Computed values

trigonal Ga3CuSc2 in No. 156; r²SCAN; heat of formation -0.64 eV per atom
triclinic K2H4SnS2O10 in No. 2; r²SCAN; heat of formation -1.54 eV per atom
orthorhombic Ru2LuGeC in No. 63; HSE; heat of formation -0.56 eV per atom
monoclinic ordered CsRbHgP0.5As0.5 in No. 6; r²SCAN; heat of formation -0.31 eV per atom
monoclinic PbC2O4 in No. 15; r2SCAN+rVV10; heat of formation -1.34 eV per atom; vs lab value: PbC2O4 (P-1): formation enthalpy -851.4 kJ/mol, or -1.261 eV/atom (298 K)
Ti2WAl in P4/mmm; SCAN; heat of formation -0.31 eV per atom
La4Zn2In in R-3m; SG4; heat of formation -0.23 eV per atom
triclinic ZnCu2GeS2Se2 in No. 1; PET-OMat-S (machine-learned potential); heat of formation -0.41 eV per atom
tetragonal ordered LaP0.2Sb0.8 in No. 139; PET-OMat-S (machine-learned potential); heat of formation -1.30 eV per atom
trigonal Zn2Ag2Sr3P4 in No. 164; optPBE-vdW; heat of formation -0.76 eV per atom
monoclinic Bi4ScY3O12 in No. 6; r²SCAN; heat of formation -2.42 eV per atom
tetragonal Al4Li3La2Mg in No. 115; r2SCAN+SOC; heat of formation -0.18 eV per atom
tetragonal CoCuRbTe2 in No. 119; MACE-MPA-0 (machine-learned potential); heat of formation -0.33 eV per atom
monoclinic Y6SiGe5 in No. 5; SevenNet-l3i5 (machine-learned potential); heat of formation -0.90 eV per atom
cubic HfSi3C4 in No. 215, ordered, space group Imm2, 50% unlike pairs; GGA-PBEsol; heat of formation -0.05 eV per atom
monoclinic ordered HfSi1.25Ge0.75 in No. 8; GGA-PBEsol; heat of formation -0.61 eV per atom